Calculated properties

V_O defect in the interface region of HfO2 on GaAs(110), 0.8 Å into the amorphous HfO2 from interface 1, the upper (110) face of GaAs against HfO2, at a site bonded to 1 Ga + 2 Hf; HISS (remark: one site in one model; the glass itself may hold the carrier; not converged with the cell's size; the same calculation in HSE06 missed its lab check); 0/-2 CTL relative to the GaAs VBM: 1.33 eV
As vacancy in the interfacial region between Al2O3 and the Ga-terminated GaAs(001) substrate, 4.7 Å into the GaAs from interface 1, the upper cation-terminated (001) face of GaAs against Al2O3, at a site bonded to 4 Ga; TASK (remark: one site in one model; a metastable level in HSE06; the same calculation in HSE06 missed its lab check); +1/0 CTL relative to the GaAs VBM: 0.58 eV; 0/-1 CTL relative to the GaAs VBM: 0.67 eV